First-principles data

Crystal  Symmetry  Method  ΔH$_{f}$ [eV per atom]
Ba$_{2}$NbSnO$_{6}$  No. 225  DFT-PBEsol  -2.61
BaNi$_{3}$O$_{4}$  No. 65  DFT-r2SCAN  -1.45
Sr3AuN  Pm-3m  rev-vdW-DF2  -0.64
CsK3Zn2Se4  Cm  DFT (LDA)  -1.05